Computed values

reaction WHCl4(g) → WCl4(g) + H(g) / ωB97M-V//ωB97X-D3(BJ) (remark: not checked against measurements) / bond dissociation energy D_0 1.83 eV
gas-phase dissociation Zn(OMe)2 → Zn(OMe) + OCH3 / ωB97M-V//ωB97X-D3(BJ) (remark: not checked against measurements) / bond dissociation energy D_0 3.48 eV
the gas-phase dissociation AlCl(NEt2) → AlCl + NEt2 / r²SCAN-D4//ωB97X-D3(BJ) (remark: not checked against measurements) / bond dissociation energy D_0 1.98 eV
reaction SnClBr(g) → SnBr(g) + Cl(g) / ωB97M-V//ωB97X-D3(BJ) (remark: not checked against measurements) / bond dissociation energy D_0 3.87 eV
gas-phase dissociation 4-NCC6H4NH2 → C6H6N (SMILES Nc1cc[c]cc1) + CN, parent molecule: 4-aminobenzonitrile / ωB97M-V//ωB97X-D3(BJ) (remark: not checked against measurements) / bond dissociation energy D_0 6.20 eV
the gas-phase dissociation CBrI → CBr + I / CCSD(T)//ωB97X-D3(BJ) (remark: not checked against measurements) / bond dissociation energy D_0 1.99 eV
gas-phase dissociation O2 → O + O, parent molecule: oxygen / ωB97M-V//ωB97X-D3(BJ) (remark: not checked against measurements) / bond dissociation energy D_0 5.21 eV
the gas-phase dissociation GaCl(OEt) → Ga(OEt) + Cl / r²SCAN-D4//ωB97X-D3(BJ) (remark: not checked against measurements) / bond dissociation energy D_0 2.38 eV